At the HSE06 level, nitrogen on the oxygen site in rhombohedral BiBaO3 (remark: further charges may be stable) shows a transition level above valence band (+1/-1) of 0.55 eV and a transition level below conduction band (+1/-1) of 0.22 eV.

According to r²SCAN+rVV10 with HSE06 band edges, H vacancy in Pb(OH)Cl [C2/m] (remark: further charges may be stable) has a transition level above valence band (0/-1) of 0.89 eV and a transition level below conduction band (0/-1) of 2.90 eV.

At the r2SCAN level, Na on Ca's site next to Na on Ca's site in CaF2 [Fm-3m] shows a transition level above valence band (0/-1) of 0.29 eV and a transition level above valence band (-1/-2) of 1.10 eV.

At the r²SCAN with HSE06 band edges level, a silicon vacancy defect in HfBaSi3O9 [P-6c2] shows a transition level above valence band (-1/-2) of 3.00 eV, a transition level below conduction band (-1/-2) of 3.48 eV, a transition level above valence band (-3/-4) of 4.23 eV and a transition level below conduction band (-3/-4) of 2.25 eV.

According to r²SCAN+rVV10 with HSE06 band edges, Mg vacancy in MgCd2Te3 [Cc] (remark: further charges may be stable) has a transition level above valence band (+2/0) of 0.26 eV, a transition level below conduction band (+2/0) of 1.88 eV, a transition level above valence band (-1/-2) of 0.99 eV and a transition level below conduction band (-1/-2) of 1.15 eV.

According to r2SCAN, lutetium on the hafnium site next to silicon on the hafnium site in monoclinic HfO2 has a transition level above valence band (0/-1) of 0.36 eV.

According to r²SCAN with HSE06 band edges, a phosphorus vacancy defect in LaSiP3 [P2_1/c] (Wyckoff position 4e at (0.32, 0.71, 0.74)) (remark: further charges may be stable) has a transition level above valence band (+1/0) of 1.25 eV and a transition level below conduction band (+1/0) of 0.02 eV.

At the r2SCAN level, gallium on the aluminum site in θ-Al2O3 [C2/m] (remark: at or just beyond a band edge in HSE06) shows a transition level above valence band (0/-1) of 5.92 eV.